DFT results

[DFT (LDA)] AlGa7Sb8 (Pmm2): G_VRH = 34.21 GPa, VRH-averaged elastic modulus E = 85.36 GPa
[GLLB-SC] HfZrO4 (Pc): hole effective mass (harmonic mean over directions) = 2.175 mₑ